DFT results

ωB97M-V//r2SCAN+rVV10 predicts that the reaction O-H* + Ge2H6 → O-GeH3* + GeH4 on OH-terminated amorphous SiO2 (4.1 OH nm⁻²) (1.45 nm² cell) (remark: not checked against measurements; one patch of a glass that a learned potential made; the slab has a lower form) has a ΔE_rxn (separated reactants → adsorbed products) of -0.52 eV, an overall reaction energy, separated reactants to separated products of -0.17 eV and a ΔE_des (gaseous product) of 0.35 eV.
HSE06 on r2SCAN+rVV10 geometries gives the 2H polytype of WSe2 (P63/mmc) with arsenic replacing 6.25% of the selenium (2.0×10²¹ dopant atoms per cm³) (bulk layered crystal, periodic array of neutral dopants, at the undoped r2SCAN+rVV10 lattice, no spin-orbit coupling) (remark: not checked against measurements) a ΔE on doping, lowest split VBM level (minority spin) of -0.703 eV, a minority-spin spectral weight of the lowest VBM sublevel of 16 %, a doping-induced valence-band-edge shift ΔEv for the second-lowest split component (minority spin) of 0.402 eV and a minority-spin spectral weight of the second-lowest level of the split valence band edge of 83 %.
rev-vdW-DF2 predicts that the reaction cyclo[CCCHCHCH]* → CHCHCCCH* on Co/Si-terminated CoSi(100) precovered with 16.2 Si per nm² (1.17 nm² cell) (remark: this method missed its lab check on clean surfaces' barriers; the surface itself rearranges; the layer rearranges into a lower form than its reference; an adsorbed state may be short-lived; the barrier may be far too high, as the path may not begin at the reactant's lowest pose; the layer is metastable) has a reverse activation barrier from the adsorbed product of 1.54 eV.
rev-vdW-DF2 gives BH2OC(CH3)(CHC(CH3)(O)) on Rh(211) (remark: some starts fell apart, so it may be short-lived) a ΔZPE of adsorption of -0.21 eV, an adsorbate net charge from Bader charge analysis of -0.44 e, a ΔΦ_ads at an area of 1.07 nm² per adsorbate of -0.44 eV and an upper end of the adsorbate's harmonic vibrational spectrum of 3023 cm^-1.
B2GP-PLYP-D3(BJ)//ωB97X-D3(BJ) predicts that the gas-phase dissociative electron attachment e⁻ + SiCl(OMe)3 → SiCl(OMe)2⁻ + OCH3 (remark: not checked against measurements) has a thermodynamic energy threshold E_thr at 0 K of 3.28 eV.
DD-PBE0 on HSE06 geometries gives the F_i-Au_Si complex in diamond cubic silicon (space group No. 227) (charge -1, spin 1/2, about Cs symmetry, nucleus: F with 1 Si at 1.63 Å, part of the defect, 2.67 Å from the atom with the most spin) (remark: sensitive to the k-mesh; rough, as it's sensitive to the k-mesh) a ¹⁹F isotropic hfc constant of 53.6 MHz and an anisotropic ¹⁹F hyperfine constant b (A∥ = a + 2b) of 7.02 MHz.
optB88-vdW//rev-vdW-DF2 predicts that the ring-opening step cyclo[C(C)CHCHCHCHCH]* -> CHCHCHCHCHCC* on the Mo(110) surface (remark: not checked against measurements) has a ΔE_rxn (species adsorbed separately) of -0.28 eV.
HSE06 at r2SCAN's lattice predicts that the O_i-Al_Si complex in 4H-silicon carbide (space group No. 186) (4H polytype, charge -1, Cs symmetry) has a d(O–C) at the defect of 1.403 Å.
rev-vdW-DF2 gives C2H2 on C-precovered Ir(111) (3.9 C/nm²) (1.03 nm² cell) (remark: this method missed its lab check on clean surfaces; the search may have missed a lower arrangement of the layer) an adsorption energy, with more negative values meaning stronger binding of -2.54 eV and a change in adsorption energy relative to the clean surface (positive = weaker binding) of 0.52 eV.
CCSD(T)//ωB97X-D3(BJ) predicts that the gas-phase dissociative electron attachment e⁻ + SnCl2(OMe) → SnCl(OMe)⁻ + Cl (remark: not checked against measurements) has a thermodynamic energy threshold E_thr at 0 K of 0.64 eV.
harmonic transition-state theory on rev-vdW-DF2 gives *SiH3CH3 → *SiH2CH3 + *H on CoSi2(111) (Si-terminated) (remark: this method missed its lab check on barriers) a log10 of the forward rate constant in s⁻¹ at 200 °C of 8.0, a log10 of the forward rate constant in s⁻¹ at 300 °C of 8.7, a log10 of the forward rate constant in s⁻¹ at 400 °C of 9.1, a log₁₀(k_−1/s⁻¹), reverse step, per site with θ = 1 for each reacting adsorbate, T = 300 °C of 1.4 and a log10 of the reaction probability per gas-surface collision at 300 °C of -3.9.
r2SCAN+rVV10 predicts that RuCp2 adsorbed on bare amorphous InGaZnO4 (coverage 0.86 per nm², intact) (remark: one small patch, and a learned potential made the glass; a bond of the surface opens) has a length of the shortest adsorbate-to-surface Ru-In bond of 2.82 Å, a largest change in Ru–C bond distance upon adsorption of 0.070 Å and a largest-magnitude change in C-C bond length on adsorption (signed) of 0.013 Å.